Calculated properties

Formula; Space group; System; Theory; Remark; Result
aluminium nitride; -; lithium incorporated on the aluminum sublattice adjacent to a hydrogen interstitial, charge -1, atom: N with 1 H at 1.02 Å and 3 Al at 1.89 Å, 1.0 Å from the defect; r2SCAN; -; "QTAIM atomic charge of N in the ground state -2.03 e; N Bader charge variation ΔQ with respect to the perfect lattice 0.37 e"
fully NH-covered TiN(111), with NH on the N sites that continue the bulk lattice; -; "surface N atom (bonded to 3 Ti, and to Zn of the adsorbate; level with the adsorbate-free surface's top heavy atom) beside the adsorbed product of the step N-H* + ZnEt2 → N-ZnEt* + C2H6, surface coverage 1.08 nm⁻²"; r²SCAN on r²SCAN+rVV10 geometries; "an idealized termination; the product may have lower forms"; "Q_Bader of N (ground state) -1.49 e; final-state Bader charge of N, including the core-hole charge -1.31 e"
SiO2(101) (α-cristobalite, single SiOH: 4.9 nm⁻²); -; "N atom (in F4H3N2W; bonded to H, N and W; donating an H bond to O) of the adsorbed product of the step O-WF5* + N2H4 → O-WF4(NHNH2)* + HF (earlier: WF6 binds at O-H and loses F as HF), surface coverage 0.61 nm⁻²"; r²SCAN on r²SCAN+rVV10 geometries; the product may have lower forms; "Q_Bader of N (ground state) -0.75 e; final-state Bader charge of N, including the core-hole charge -0.81 e; adsorbate's uptake of Bader electrons in response to core ionisation (overstates the charge transfer) 0.18"
monoclinic HfO2; P21/c; N on O's site next to Zr on Hf's site, charge -1, on the O site with 4 Hf at 2.14 to 2.25 Å, atom: N with 3 Hf at 2.10 to 2.16 Å, 1 Zr at 2.17 Å and 4 O at 2.58 to 2.70 Å, part of the defect; r2SCAN; -; QTAIM atomic charge of N in the ground state -1.69 e
gallium mononitride; -; beryllium incorporated on the gallium sublattice adjacent to the nitrogen vacancy, net charge +2 e; r2SCAN; -; "⟨q_Bader⟩ over 3 N atoms at 2.2 Å from the defect centre -1.79 e; mean net Bader charge of 3 gallium atoms located 3.0 Å from the center of the defect (algebraically lower of 2 site types there) 1.50 e; Bader charge on a single Ga atom at 3.0 Å from the defect centre, the higher of 2 distinct values there 1.63 e; ⟨q_Bader⟩ over 4 Ga atoms at 3.2 Å from the defect centre 1.62 e; ⟨q_Bader⟩ over 3 N atoms at 3.4 Å from the defect centre -1.59 e; ⟨q_Bader⟩ over 2 Ga atoms at 3.6 Å from the defect centre 1.61 e"